{"compound": "K2PtCl6-type Rb2ZrCl6", "method": "r2SCAN+rVV10", "number of electrons in occupied 4p states per Rb atom": 6.0, "band center ε_4p − E_VBM of occupied Rb states [eV]": -8.53, "number of electrons in occupied 4d states per Zr atom": 2.4, "number of electrons in occupied 3p states per Cl atom": 5.5, "band center ε_3p − E_VBM of occupied Cl states [eV]": -1.31}
{"compound": "RbK3As2O5", "space_group": "Cm", "method": "r²SCAN", "number of electrons in occupied 4p states per As atom": 1.9, "band center ε_4p − E_VBM of occupied As states [eV]": -3.56, "number of electrons in occupied 2p states per O atom": 5.1, "band center ε_2p − E_VBM of occupied O states [eV]": -2.41}
{"compound": "Hf4ZnC2S", "space_group": "P-6m2", "method": "r²SCAN", "number of electrons in occupied 5d states per Hf atom": 3.0, "mean energy of the filled hafnium 5d states measured from the Fermi level [eV]": -3.20, "number of electrons in occupied 3d states per Zn atom": 9.9, "mean energy of the filled zinc 3d states measured from the Fermi level [eV]": -6.77, "number of electrons in occupied 2p states per C atom": 3.4, "mean energy of the filled carbon 2p states measured from the Fermi level [eV]": -3.64}
{"compound": "EuCdB5O10", "space_group": "P21/c, #14", "method": "r²SCAN", "number of electrons in occupied 5d states per Eu atom": 1.1, "band center ε_5d − E_VBM of occupied Eu states [eV]": -3.03, "number of electrons in occupied 4f states per Eu atom": 6.2, "band center ε_4f − E_VBM of occupied Eu states [eV]": -0.92, "number of electrons in occupied 4d states per Cd atom": 9.9, "band center ε_4d − E_VBM of occupied Cd states [eV]": -5.93}
{"compound": "MgAuZn2", "space_group": "Pmmn, #59", "method": "r²SCAN", "number of electrons in occupied 5d states per Au atom": 9.8, "mean energy of the filled gold 5d states measured from the Fermi level [eV]": -5.44, "number of electrons in occupied 3d states per Zn atom": 10, "mean energy of the filled zinc 3d states measured from the Fermi level [eV]": -7.93}
{"compound": "Au3Zn2Al2", "space_group": "C2/m, #12", "method": "r²SCAN", "number of electrons in occupied 5d states per Au atom": 9.7, "mean energy of the filled gold 5d states measured from the Fermi level [eV]": -5.72, "number of electrons in occupied 3d states per Zn atom": 10, "mean energy of the filled zinc 3d states measured from the Fermi level [eV]": -7.91, "number of electrons in occupied 3p states per Al atom": 2.5, "mean energy of the filled aluminum 3p states measured from the Fermi level [eV]": -4.19}
{"compound": "LaCu2ZnAl", "space_group": "I-4m2, #119", "method": "r²SCAN", "number of electrons in occupied 5d states per La atom": 2.4, "mean energy of the filled lanthanum 5d states measured from the Fermi level [eV]": -2.19, "number of electrons in occupied 4f states per La atom": 0.2, "mean energy of the filled lanthanum 4f states measured from the Fermi level [eV]": -1.58, "number of electrons in occupied 3d states per Cu atom": 9.7, "mean energy of the filled copper 3d states measured from the Fermi level [eV]": -3.26}
{"compound": "Ba2CuTaS5", "space_group": "Cmc21, #36", "method": "r²SCAN", "number of electrons in occupied 5p states per Ba atom": 6.0, "mean energy of the filled barium 5p states measured from the Fermi level [eV]": -12.53, "number of electrons in occupied 3d states per Cu atom": 9.6, "mean energy of the filled copper 3d states measured from the Fermi level [eV]": -2.28, "number of electrons in occupied 5d states per Ta atom": 3.5, "number of electrons in occupied 3p states per S atom": 5.0}